crystal  case  method  remark  adsorption energy before reaction (negative if bound) [eV]  reaction energy (from the separated reactants to the separated products) [eV]  reaction energy (from the separated reactants to the adsorbed products, before desorption) [eV]  desorption energy of the gaseous product [eV]
amorphous SiO2 surface with 4.1 OH groups per square nanometer  reaction O-SiH2Me* + H2O → O-SiHMe(OH)* + H2 (co-reactant's ligand exchange; following O-H* + SiH3Me → O-SiH2Me* + H2; the grafted Si is bonded to one O of the surface), simulation cell of area 1.45 nm²  HSE06-D3(BJ)//r2SCAN+rVV10 with a CCSD(T) cluster correction  not checked against measurements; one patch of a glass that a learned potential made  -0.59  -1.21  -1.25  0.04